Calculated properties

compound; symmetry; system; method; remark; polycrystalline longitudinal elastic wave velocity vl [km s⁻¹]; vt (polycrystal) [km s⁻¹]; elastic Debye temperature θD [K]; measured
cubic InAg₇; #225; -; SevenNet-0 (machine-learned potential); -; 3.298; 1.223; 156.1; -
tetragonal CuGdMg₂; #139; -; r2SCAN; -; 3.655; 1.758; 214.7; -
FeCu3; I4/mmm; -; PBEsol; -; 5.351; 2.685; 398.4; -
cubic PtNiHf₆; #200; -; PET-OMat-S (machine-learned potential); -; 3.363; 1.389; 174.0; -
cubic TiCu; #221; on the lattice of CuHf; PET-OMat-S (machine-learned potential); -; 4.403; 2.257; 293.3; unstrained Cu0.5Ti0.5 (alloy, amorphous): Debye temperature 326 K (calorimetric, melt-spun ribbon, from low-temperature T^3 term, pulse calorimetry)
cubic Ru₃Cr; #221; on the lattice of CrCo3; MACE-MPA-0 (machine-learned potential); -; 9.183; 4.374; 659.6; -
Rh2CoIn; I4/mmm; -; r2SCAN; doubtful: the cell isn't fully relaxed; 5.098; 2.527; 344.4; -
cubic PtRhV₄; #216; -; PET-OMat-S (machine-learned potential); -; 5.548; 3.019; 420.1; -